Calculated properties

rev-vdW-DF2//r2SCAN+rVV10 predicts that the reaction Ge2H6 → GeH3* + GeH3* on a-HfO$_2$ (6.7 OH/nm²) (1.19 nm² surface unit cell) (remark: r2SCAN+rVV10 missed its lab check on barriers; a lower path may exist; one patch of a glass that a learned potential made) has an activation energy from the adsorbed state of 1.04 eV and a transition-state level, with the zero of energy at the separated reactants of 0.53 eV.
r2SCAN+rVV10 predicts that the reaction [C6H5N]H* + NiCp2 → [C6H5N]Ni(C5H5)* + CpH (NiCp2 = bis(cyclopentadienyl)nickel) at a full inhibitor layer of aniline (bound by aniline → C6H6N* + ½ H2; 4.5 per nm²), less one molecule per cell, on TiN (100), bare (1.78 nm² surface unit cell) (remark: not checked against measurements) has a reaction energy to the fully separated products, referenced to the separated reactants of 0.46 eV.